compound  symmetry  system  method  share of the lattice thermal conductivity that is tunnelling between modes at 300 K by the Boltzmann equation in a learned potential [%]  share of the heat-carrying phonons' scattering that is by four-phonon collisions at 300 K by the Boltzmann equation in a learned potential [%]  free path beyond which half of the heat is carried at 300 K by the Boltzmann equation in a learned potential [nm]  lattice thermal conductivity along a at 300 K by the Boltzmann equation in a learned potential [W/(m K)]  lattice thermal conductivity along b at 300 K by the Boltzmann equation in a learned potential [W/(m K)]  lattice thermal conductivity along c at 300 K by the Boltzmann equation in a learned potential [W/(m K)]
Hg2CdZnS4  #121  temperature: 300  Boltzmann equation in PET-MAD, on a structure that the potential relaxed and DFT didn't  16.84  37.0  5.6  0.97  0.97  0.61
LaZnGaAs2O  P-4m2  temperature: 300  Boltzmann equation in PET-MAD, on a structure that the potential relaxed and DFT didn't  7.46  8.6  6.8  3.44  3.44  0.56